DFT results

cubic manganese(II) sulfide [Fm-3m, No. 225]; DFT (PBEsol) (remark: not the ground state); magnetization M 2.08 μ_B/atom
tetragonal NaMn2InSe4 [I-42m, No. 121]; hybrid DFT (HSE06); magnetization M 0.00 μ_B/atom
monoclinic vanadium dichloride [C2/m, No. 12]; PBE+D2; magnetization M 0.00 μ_B/atom
cubic MnCrAl2 [Fm-3m, No. 225], at the lattice parameters of MnCrGa2; DFT (PBE); magnetization M 1.09 μ_B/atom
ReSSe, sheet, at the lattice parameters of WSSe; DFT (r2SCAN); magnetization M 0.32 μ_B/atom
orthorhombic Cs3NiGa4 [Pmmn, No. 59]; DFT (PBE); magnetization M 0.00 μ_B/atom
Fe2CoNi [Pmm2], +2.4% shear strain between [001] and [010]; DFT (PBEsol); magnetization M 1.73 μ_B/atom
MnFeBr4, sheet, +1% uniaxial strain in its plane, at right angles to a shortest lattice vector; DFT (PBE); magnetization M 1.50 μ_B/atom
tetragonal NaMnVF6 [P4_2nm, No. 102]; DFT (PBEsol); magnetization M 0.78 μ_B/atom
MgV3Mn4O12 [R-3]; DFT (r2SCAN); magnetization M 1.05 μ_B/atom
Co2PdPtNi2 [P3m1]; DFT (PBEsol); magnetization M 0.92 μ_B/atom
tetragonal ScZrMnCo [P4mm, No. 99]; DFT (LDA); magnetization M 0.16 μ_B/atom